First-principles data

formula & case & functional & remark & E_f(E_F,electrode) relative to molecular O₂ [eV] & scavenging energy of this site's O into the electrode onto an inner N site, the displaced N moving towards or into the interface (negative if favorable) [eV] & O scavenging energy, site to pre-existing electrode N vacancy (negative if favorable) [eV] & O transfer energy from this site to the nearer interface (negative = favourable) [eV] \\
\hline
oxygen vacancy in TiN(001)/m-HfO₂(010)/TiN(001) stack with 3.7 extra O atoms per nm² & 7.0 Å from the electrode's outer plane at interface 1, in the monoclinic HfO2, at a site bonded to 4 Hf, 9.4×10¹³ per cm² & HSE06 & one site in one model; includes a wider rearrangement of the stack; a lone defect's would differ; not checked against measurements & 6.25 & 7.27 & 2.44 & 4.09 \\